Simulation summary

Within r2SCAN+rVV10, Y5CTe5 (C2/m) is found to have an absorption of a small sphere in water (400 to 700 nm) of 8.0 μm²/μm³ and an absorption of a small sphere in water (700 to 1350 nm) of 1.7 μm²/μm³. Ca3Pt4Si4 (Immm) was studied in DFT (r2SCAN), where its plasma frequency equals 4.48 eV, its rms Fermi velocity equals 5.63 ×10⁵ m/s, its resistivity times mean free path equals 14.8 ×10⁻¹⁶ Ω m², its lowest plasma frequency equals 3.26 eV, its highest plasma frequency equals 5.62 eV and its resistivity times mean free path along best axis equals 9.87 ×10⁻¹⁶ Ω m². InGa2Te3 (C2/m) was studied in r2SCAN+rVV10, where its nearest neighbours (Ga–Ga) equals 2.43 Å, its nearest neighbours (In–Ga) equals 2.60 Å and its nearest neighbours (Ga–Te) equals 2.66 Å. Within r2SCAN+U, Li2Mn(CO3)(PO4) (P21/m) is found to have a mean Bader charge (Li) of 0.92 e, a mean Bader charge (Mn) of 1.89 e, a mean Bader charge (C) of 2.38 e, a mean Bader charge (P) of 3.89 e and a mean Bader charge (O) of -1.43 e. Within hybrid DFT (HSE06), NaPu(SO4)2 (I-4) is found to have a computed band gap of 3.5 eV. Within r2SCAN+rVV10, Fr2O2 (Immm) is found to have a volume of 27 Å³/atom. Within hybrid DFT (HSE06), Rb2NaGaBi2 (Ibam) is found to have a computed band gap of 0.7 eV. Within r2SCAN+rVV10, RbNa3Ag2Bi2 (Pm) is found to have a mean Bader basin volume (Rb) of 28.3 Å³, a mean Bader basin volume (Na) of 11.9 Å³, a mean Bader basin volume (Ag) of 31.9 Å³ and a mean Bader basin volume (Bi) of 56.2 Å³.